Calculated properties

1. wurtzite AlN (space group P63mc), Na_{Al}, charge 0, spin 1, about Cs symmetry, nucleus: N with 3 Al at 1.88 to 1.91 Å and 1 Na at 2.21 Å, with the most spin, mean of 2 alike: PBEsol on HSE06 geometries a_iso(¹⁴N) 6.28 MHz, dipolar hyperfine coupling T of ¹⁴N (A∥ = A_iso + 2T) 13.3 MHz, CQ(¹⁴N) 3.73 MHz, net unpaired spin inside the atomic Voronoi polyhedron 0.572 electrons
2. wurtzite GaN (space group P63mc), Mn on Ga's site next to a vacancy of Ga, charge +1, spin 2, about C1 symmetry, nucleus: N with 3 Ga at 1.93 Å, 5.13 Å from the atom with the most spin: DD-PBE0 on HSE06 geometries (remark: a state with opposed spins is lower; the ground state is unsure) a_iso(¹⁴N) 8.28 MHz, dipolar hyperfine coupling T of ¹⁴N (A∥ = A_iso + 2T) 9.08 MHz, CQ(¹⁴N) 3.81 MHz, net unpaired spin inside the atomic Voronoi polyhedron 0.790 electrons